## MgTi2Ir (Fm-3m)
optPBE-vdW results
C44: 44.30 GPa
Drude ħω_p (rms average over x, y and z): 2.848 eV
direction-averaged resistivity scaling figure of merit (ρ0λ): 14.42 10⁻¹⁶ Ω m²
Poisson's ratio from the Hill-averaged bulk and shear moduli: 0.387
longitudinal sound velocity vl (polycrystalline): 4.875 km/s
shear sound speed (polycrystalline): 2.094 km/s

## Y-Sc-Au compound Y₃ScAu₄ (P4/mmm)
PBEsol results
bulk modulus K: 101 GPa